Computed values

At the r²SCAN+rVV10 level, N4S4O2 (P21/c) shows a heat of formation of 0.08 eV/atom.
At the r²SCAN+rVV10 level, the (310) facet of Na3LaO3 (Pm-3m) shows an E_surf of 0.83 J/m².
According to DFT-r2SCAN, Mn2Ni5Si (Pbam) has a computed E_gap of 0.00 eV.
At the DFT-r2SCAN level, the (110) facet of FeNiPt2 (P4/mmm) shows an E_vac − E_F of 4.67 eV.
At the DFT-r2SCAN level, rock-salt HfB shows a density ρ of 11.19 g/cm³, a cohesive energy of 6.75 eV/atom and a density of states at the Fermi level of 0.509 per eV per atom. In experiments on HfB (Fm-3m), the density is 12.8 g/cm³ (cubic, theoretical density).
According to DFT-HSE06, zircon-type NdCrO4 has a heat of formation of -2.55 eV/atom.
At the DFT-r2SCAN level, the (31-2) facet of La3U2O10 (C2/m) shows an E_surf of 0.77 J/m².
According to DFT-r2SCAN, BiAlO4 (Cmmm) has a density ρ of 7.44 g/cm³, a ΔE vs. competing phases of 104 meV per atom and a cohesive energy of 4.71 eV/atom.
At the the study of a defect (r²SCAN+rVV10, against HSE06's band edges) level, the hydrogen interstitial in K3DyAs2S8 (C2/c) shows a defect formation energy at mid-gap under the most favorable growth conditions of 1.12 eV.
According to band alignment in G0W0 (on r²SCAN's bands), the (110) facet of HgBeTe2 (I-42d) has an ionization energy (G0W0) of 5.99 eV and a G0W0 electron affinity of 3.90 eV.
At the HSE06+D3 level, Mg4Te3S (I-42m) shows a computed smallest valence-to-conduction band separation at the same k-point of 3.15 eV, a computed E_g^SOC of 2.93 eV, a density ρ of 3.66 g/cm³ and a ΔE vs. competing phases of 98 meV per atom.
At the r²SCAN+rVV10 level, Ga2SeO6 (P42/mnm) shows a net magnetic moment μ of 0.00 Bohr magnetons per atom.